We ran vdW-DF-C09 on orthorhombic Mg3Ag3Zn2 (space group No. 71) (remark: doubtful: it includes the strain energy of another functional's geometry) and found that its energy of formation is -0.16 eV/atom.

When substitutional gallium on the boron site in tetragonal ZrCo2BSi (space group No. 107) (1 in 5) is calculated with DFT (PBEsol), the substitution energy is 1.21 eV.

When the (11-20) surface plane of rhombohedral Pb2CdSnSe4 (space group No. 160) (8.4 Å film) is calculated with HSE06 hybrid DFT, the mean distance to the nearest neighbour is 2.752 Å, the distance between the film's outermost nuclei is 7.093 Å and the shortest distance between two atoms is 2.648 Å.

When Br substituting for S in Ti2InS (space group R-3m) (14.3% Br) is calculated with DFT (PBEsol), the density of states within about 0.4 eV of the Fermi level is 0.827 states/eV per atom.

When substitutional mercury on the gallium site in D03 Fe3Ga (25% Hg) is calculated with DFT-LDA, the net spin moment of the cell is 26.24 μB and the largest spin moment on one atom is 2.506 μB.

When the (11-20) surface plane of trigonal ordered GaP0.5Sb0.5 (space group No. 156) (10.2 Å film) is calculated with PET-OMat-S (machine-learned potential), the surface energy is 0.34 J/m2.

We ran r2SCAN meta-GGA on the (0001) surface plane of trigonal Mg6RhAg2 (space group No. 164) (8.7 Å film) and found that its surface energy is 0.96 J/m2.

When substitutional calcium on the sodium site in monoclinic NaLi2LaBi2 (space group No. 12) (1 in 4) is calculated with r2SCAN meta-GGA, the lattice constant a is 8.341 Å, the lattice constant b is 4.817 Å, the lattice constant c is 7.800 Å, the mean distance from the doped site to its 14 nearest neighbours is 3.346 Å and the change in volume per atom is 0.379 %.

When the (0001) surface plane of hexagonal Co (space group No. 191) (4.0 Å film) is calculated with DFT-LDA, the density of states within about 0.2 eV of the Fermi level is 1.505 states/eV per atom, the spin polarisation near the Fermi level is -65.13 %, the largest spin moment on one atom is 1.824 μB, the magnetocrystalline anisotropy (positive for an easy axis) is 0.184 meV/atom, the magnetocrystalline anisotropy per area of the film (positive for an easy axis) is 1.145 mJ/m² and the orbital moment of the most magnetic element is 0.070 μB.

When substitutional titanium on the indium site (site 3 of 3) in orthorhombic In3N2P (space group No. 36) (1 in 12) is calculated with DFT (PBEsol), the density of states within about 0.4 eV of the Fermi level is 0.139 states/eV per atom, the spin polarisation near the Fermi level is 14.14 %, the net spin moment of the cell is 0.418 μB and the largest spin moment on one atom is 0.216 μB.

When a neutral tellurium-on-selenium antisite defect (next to 3 Mo) in a sheet of WMo2Se3Te3 (27-atom cell, from the pure elements) is calculated with DFT-LDA (remark: doubtful: it includes the strain energy of another functional's geometry), the defect formation energy is 0.56 eV.

When a neutral gallium-site vacancy in tetragonal Ti5Fe4Ga (space group No. 123) (40-atom cell) is calculated with DFT (PBEsol), the density of states within about 0.4 eV of the Fermi level is 0.639 states/eV per atom.

We ran r2SCAN+SOC on the (11-20) surface plane of rhombohedral ordered Ba0.8Ca0.2Te (space group No. 166) (4.8 Å film) (remark: doubtful: it includes the strain energy of another functional's geometry) and found that its surface energy is 0.47 J/m2.

We ran HSE06 hybrid DFT on rhombohedral KInSbH (space group No. 160) and found that its volume is 29.5 Å³/atom.

When a neutral germanium-site vacancy (site 1 of 2) in a sheet of ordered Sn0.5Ge0.5Se (32-atom cell) is calculated with r2SCAN meta-GGA (remark: doubtful), the work function is 4.79 eV.

When monoclinic ordered PbSnSTe0.25Se0.75 (space group No. 8) is calculated with N12 (remark: doubtful: the cells may differ in a second way, such as a distortion that only some of them made, so their differences needn't come from the stated change), the energy of mixing from PbSnSSe and PbSnSTe in the R-3m structure is -0.198 meV/atom.

When V substituting for Hf in Hf2CSn (space group R-3m) (1 in 14) is calculated with DFT (PBEsol), the density of states within about 0.4 eV of the Fermi level is 0.503 states/eV per atom.

When the (110) surface of PtZnIn (space group F-43m) (6.5 Å film) is calculated with HSE06 hybrid DFT (remark: doubtful: it includes the strain energy of another functional's geometry), the surface energy is 0.96 J/m2.

When substitutional chlorine on the fluorine site (site 1 of 3) in monoclinic NiBiF5 (space group No. 15) (1 in 20) is calculated with MS1 (remark: not the ground state), the computed widest gap near the Fermi level is 2.537 eV and the computed gap between filled and empty levels is 2.537 eV.

When substitutional gallium on the mercury site in trigonal HgGeSe (space group No. 156) (16.7% Ga) is calculated with PBEsol+D3(BJ), the density of states within about 0.4 eV of the Fermi level is 0.290 states/eV per atom.

When a neutral boron-site vacancy in tetragonal W2B (space group No. 140) (24-atom cell, W-rich) is calculated with r2SCAN meta-GGA, the defect formation energy is 1.18 eV.

When monoclinic Mn6In3GaAl2 (space group No. 8) is calculated with r2SCAN meta-GGA, the density is 6.786 g/cm³, the mean distance to the nearest neighbour is 2.759 Å, the lattice constant a is 8.144 Å, the lattice constant b is 7.831 Å, the lattice constant c is 6.449 Å and the β of the conventional cell is 108.3 °.

We ran HSE06 hybrid DFT on a neutral F vacancy in MoZnInF6 (space group P312) (27-atom cell, from the pure elements) (remark: doubtful: it includes the strain energy of another functional's geometry) and found that its defect formation energy is 5.26 eV.

When substitutional lead on the aluminum site in D0c Pt3Al (1 in 8) is calculated with HSE06 hybrid DFT, the substitution energy is 2.73 eV.